At the BEEF-vdW on rev-vdW-DF2 geometries level, an ordered monolayer of the alcohol C10H5F17O (R-OH → RO* + ½ H2, R = 1H,1H,2H,2H-perfluorodecyl) on (111) face of bare silver (areal density 2.32 nm⁻², 1-molecule supercell) (remark: not checked against measurements) shows a monolayer formation energy per molecule from the uncoated substrate and the vapor (negative values favorable) of -0.35 eV and a work function of the surface without the monolayer of 4.63 eV. According to optB88-vdW on rev-vdW-DF2 geometries, an ordered monolayer of the amine C18H39N (R-NH2 → RNH2*, R = octadecyl) on bare tetragonal SrTiO3(001), SrO-ended (areal density 4.95 nm⁻², 3-molecule supercell) (remark: not checked against measurements) has a monolayer formation energy per molecule from the uncoated substrate and the vapor (negative values favorable) of -2.89 eV. At the optB88-vdW on rev-vdW-DF2 geometries level, an ordered monolayer of the carboxylic acid C3H6O2 (R-COOH → RCOO* + ½ H2, R = ethyl) on (111) face of bare rhodium (areal density 4.02 nm⁻², 1-molecule supercell) (remark: not checked against measurements) shows a monolayer formation energy per molecule from the uncoated substrate and the vapor (negative values favorable) of -1.17 eV. According to BEEF-vdW on rev-vdW-DF2 geometries, an ordered monolayer of the carboxylic acid C7H6O2 (R-COOH → RCOO* + H*, R = phenyl, H* on a surface anion) on adsorbate-free monoclinic ZrO2(001) surface (areal density 3.73 nm⁻², 1-molecule supercell) (remark: not checked against measurements; the surface may rebuild to a lower form; includes a rearrangement of the surface) has a monolayer formation energy per molecule from the uncoated substrate and the vapor (negative values favorable) of -1.85 eV. According to rev-vdW-DF2, an ordered monolayer of the alcohol C18H38O (R-OH → RO* + ½ H2, R = octadecyl) on bare Al(111) (4.84 molecules per nm², 1 per cell) (remark: not checked against measurements; a thicker slab binds a little more weakly) has a monolayer formation energy per molecule from the uncoated substrate and the vapor (negative values favorable) of -2.54 eV and a ΔE_rxn per unit area (vs uncoated surface + gas, negative if exothermic) of -12.3 eV/nm². According to optB88-vdW on rev-vdW-DF2 geometries, an ordered monolayer of C6H6O (R-OH → RO* + H*, R = phenyl, H* on a surface anion) on adsorbate-free rutile-type TiO2(110) (areal density 3.49 nm⁻², 2-molecule supercell) (remark: not checked against measurements; sensitive to the slab's thickness) has a monolayer formation energy per molecule from the uncoated substrate and the vapor (negative values favorable) of -1.63 eV. According to optB88-vdW on rev-vdW-DF2 geometries, an ordered monolayer of the phosphonic acid C18H39O3P (R-PO(OH)2 → RPO3H* + H*, R = octadecyl, H* on a surface anion) on adsorbate-free α-Al2O3(1-102) (areal density 2.74 nm⁻², 2-molecule supercell) (remark: not checked against measurements; protons moved, so the layer isn't quite the equation's product) has a monolayer formation energy per molecule from the uncoated substrate and the vapor (negative values favorable) of -6.05 eV. At the BEEF-vdW on rev-vdW-DF2 geometries level, an ordered monolayer of the phosphonic acid C4H11O3P (R-PO(OH)2 → RPO3* + H2, R = butyl) on clean (110) facet of RuAl (areal density 3.99 nm⁻², 1-molecule supercell) (remark: not checked against measurements; r2SCAN+rVV10's magnetism here may be an artefact) shows a monolayer formation energy per molecule from the uncoated substrate and the vapor (negative values favorable) of -1.64 eV and a work function of the surface without the monolayer of 4.91 eV. According to BEEF-vdW on rev-vdW-DF2 geometries, an ordered monolayer of the sulfonic acid C10H5F17O3S (R-SO3H → RSO3* + H*, R = 1H,1H,2H,2H-perfluorodecyl, H* on a surface anion) on clean (100) facet of MgO (areal density 3.25 nm⁻², 2-molecule supercell) (remark: not checked against measurements) has a monolayer formation energy per molecule from the uncoated substrate and the vapor (negative values favorable) of -2.71 eV. According to optB88-vdW on rev-vdW-DF2 geometries, an ordered monolayer of the sulfonic acid C10H5F17O3S (R-SO3H → RSO3* + ½ H2, R = 1H,1H,2H,2H-perfluorodecyl) on (100) face of bare copper (areal density 3.16 nm⁻², 1-molecule supercell) (remark: not checked against measurements) has a monolayer formation energy per molecule from the uncoated substrate and the vapor (negative values favorable) of -2.60 eV. At the r²SCAN+rVV10 on rev-vdW-DF2 geometries level, an ordered monolayer of the carboxylic acid C12H24O3 (R-COOH → RCOO* + ½ H2, R = 11-hydroxyundecyl) on bare Pt(111) (4.28 molecules per nm², 2 per cell) (remark: not checked against measurements) shows a monolayer formation energy per molecule from the uncoated substrate and the vapor (negative values favorable) of -1.37 eV and a work function of the surface without the monolayer of 5.83 eV. At the BEEF-vdW on rev-vdW-DF2 geometries level, an ordered monolayer of the carboxylic acid C13H26O2 (R-COOH → RCOO* + H*, R = dodecyl, H* on a surface anion) on adsorbate-free β-phase Ga2O3(010) (areal density 1.46 nm⁻², 1-molecule supercell) (remark: not checked against measurements; the uncoated surface has a lower, rebuilt form) shows a monolayer formation energy per molecule from the uncoated substrate and the vapor (negative values favorable) of -3.35 eV. According to rev-vdW-DF2, an ordered monolayer of the aminosilane C12H29NSi (O-H* + R-SiMe2(NMe2) → O-SiMe2R* + HNMe2, R = octyl) on hydroxylated monoclinic HfO2(-111), with 2.3 terminal OH and 2.3 bridging OH per nm² (2.29 molecules per nm², 1 per cell) (remark: not checked against measurements) has a monolayer formation energy per molecule from the uncoated substrate and the vapor (negative values favorable) of -1.48 eV and a ΔE_rxn per unit area (vs uncoated surface + gas, negative if exothermic) of -3.4 eV/nm². At the optB88-vdW on rev-vdW-DF2 geometries level, an ordered monolayer of the phosphonic acid C10H6F17O3P (R-PO(OH)2 → RPO3H* + ½ H2, R = 1H,1H,2H,2H-perfluorodecyl) on (0001) face of bare rhenium (areal density 3.81 nm⁻², 1-molecule supercell) (remark: not checked against measurements) shows a monolayer formation energy per molecule from the uncoated substrate and the vapor (negative values favorable) of -3.41 eV. At the r²SCAN+rVV10 on rev-vdW-DF2 geometries level, an ordered monolayer of the phosphonic acid C11H25O3P (R-PO(OH)2 → RPO3H* + H*, R = undecyl, H* on a surface anion) on clean (10-10) facet of GaN (areal density 3.04 nm⁻², 1-molecule supercell) (remark: not checked against measurements; protons moved, so the layer isn't quite the equation's product) shows a monolayer formation energy per molecule from the uncoated substrate and the vapor (negative values favorable) of -6.36 eV. According to r²SCAN+rVV10 on rev-vdW-DF2 geometries, an ordered monolayer of the sulfonic acid C18H38O3S (R-SO3H → RSO3* + ½ H2, R = octadecyl) on bare W(110) (4.72 molecules per nm², 1 per cell) (remark: not checked against measurements) has a monolayer formation energy per molecule from the uncoated substrate and the vapor (negative values favorable) of -4.23 eV and a work function of the surface without the monolayer of 5.02 eV. According to r²SCAN+rVV10 on rev-vdW-DF2 geometries, an ordered monolayer of the carboxylic acid C7H6O2 (R-COOH → RCOO* + ½ H2, R = phenyl) on (110) face of bare tantalum (areal density 3.72 nm⁻², 2-molecule supercell) (remark: not checked against measurements; a carboxylate has bent over, and binds through its carbon too) has a monolayer formation energy per molecule from the uncoated substrate and the vapor (negative values favorable) of -4.10 eV. At the rev-vdW-DF2 level, an ordered monolayer of the phosphonic acid C4H11O3P (R-PO(OH)2 → RPO3H* + H*, R = butyl, H* on a surface anion) on adsorbate-free rutile-type SnO2(110) (areal density 2.33 nm⁻², 1-molecule supercell) (remark: not checked against measurements; sensitive to the slab's thickness; protons moved, so the layer isn't quite the equation's product) shows a monolayer formation energy per molecule from the uncoated substrate and the vapor (negative values favorable) of -3.97 eV and a ΔE_rxn per unit area (vs uncoated surface + gas, negative if exothermic) of -9.2 eV/nm². According to optB88-vdW on rev-vdW-DF2 geometries, an ordered monolayer of the carboxylic acid C19H38O2 (R-COOH → RCOO* + ½ H2, R = octadecyl) on clean (001) surface of tetragonal, β-Mo2N-structured W2N (areal density 3.64 nm⁻², 2-molecule supercell) (remark: not checked against measurements; the uncoated surface has a lower, rebuilt form) has a monolayer formation energy per molecule from the uncoated substrate and the vapor (negative values favorable) of -4.86 eV. At the rev-vdW-DF2 level, an ordered monolayer of the phosphonic acid C7H9O3P (R-PO(OH)2 → RPO3H* + ½ H2, R = benzyl) on (110) face of bare molybdenum (areal density 3.58 nm⁻², 1-molecule supercell) (remark: not checked against measurements) shows a monolayer formation energy per molecule from the uncoated substrate and the vapor (negative values favorable) of -3.08 eV, a ΔE_rxn per unit area (vs uncoated surface + gas, negative if exothermic) of -11.0 eV/nm² and a work function of the surface without the monolayer of 4.83 eV. At the BEEF-vdW on rev-vdW-DF2 geometries level, an ordered monolayer of the carboxylic acid C19H38O2 (R-COOH → RCOO* + ½ H2, R = octadecyl) on bare θ-TaN(0001), ending in Ta (5.38 molecules per nm², 2 per cell) (remark: not checked against measurements; the uncoated surface has a lower, rebuilt form; a carboxylate has bent over, and binds through its carbon too) shows a monolayer formation energy per molecule from the uncoated substrate and the vapor (negative values favorable) of -3.17 eV. At the BEEF-vdW on rev-vdW-DF2 geometries level, an ordered monolayer of the aminosilane C14H16F17NSi (O-H* + R-SiMe2(NMe2) → O-SiMe2R* + HNMe2, R = 1H,1H,2H,2H-perfluorodecyl) on Si(111), with one OH on each top Si atom (areal density 3.13 nm⁻², 2-molecule supercell) (remark: not checked against measurements) shows a monolayer formation energy per molecule from the uncoated substrate and the vapor (negative values favorable) of -0.93 eV. At the r²SCAN+rVV10 on rev-vdW-DF2 geometries level, an ordered monolayer of the phosphonic acid C7H9O3P (R-PO(OH)2 → RPO3H* + ½ H2, R = benzyl) on (0001) face of bare ruthenium (areal density 4.54 nm⁻², 2-molecule supercell) (remark: not checked against measurements) shows a monolayer formation energy per molecule from the uncoated substrate and the vapor (negative values favorable) of -2.62 eV and a work function of the surface without the monolayer of 5.16 eV. At the rev-vdW-DF2 level, an ordered monolayer of the amine C12H27N (R-NH2 → RNH2*, R = dodecyl) on bare RuO2(110) (5.1 molecules per nm², 2 per cell) (remark: not checked against measurements; r2SCAN+rVV10's magnetism here may be an artefact; not every molecule is bonded to the surface; without spin, though the layer may be magnetic) shows a monolayer formation energy per molecule from the uncoated substrate and the vapor (negative values favorable) of -2.28 eV and a ΔE_rxn per unit area (vs uncoated surface + gas, negative if exothermic) of -11.6 eV/nm². According to r²SCAN+rVV10 on rev-vdW-DF2 geometries, an ordered monolayer of the alcohol C18H38O (R-OH → RO* + ½ H2, R = octadecyl) on (111) face of bare iridium (areal density 3.93 nm⁻², 1-molecule supercell) (remark: not checked against measurements; a thicker slab probably binds a little more strongly) has a monolayer formation energy per molecule from the uncoated substrate and the vapor (negative values favorable) of -1.65 eV. At the r²SCAN+rVV10 on rev-vdW-DF2 geometries level, an ordered monolayer of the sulfonic acid C4H10O3S (R-SO3H → RSO3* + ½ H2, R = butyl) on (111) face of bare gold (areal density 3.92 nm⁻², 2-molecule supercell) (remark: not checked against measurements; without the herringbone reconstruction) shows a monolayer formation energy per molecule from the uncoated substrate and the vapor (negative values favorable) of -0.55 eV and a work function of the surface without the monolayer of 5.30 eV. According to rev-vdW-DF2, an ordered monolayer of the aminosilane C15H36N2Si (O-H* + R-SiMe2(NMe2) → O-SiMe2R* + HNMe2, R = 11-aminoundecyl) on β-Si3N4(0001) surface with 6.0 OH/nm² and 6.0 NH/nm² (areal density 2 nm⁻², 1-molecule supercell) (remark: not checked against measurements; the uncoated surface has a lower, rebuilt form) has a monolayer formation energy per molecule from the uncoated substrate and the vapor (negative values favorable) of -1.63 eV and a ΔE_rxn per unit area (vs uncoated surface + gas, negative if exothermic) of -3.3 eV/nm².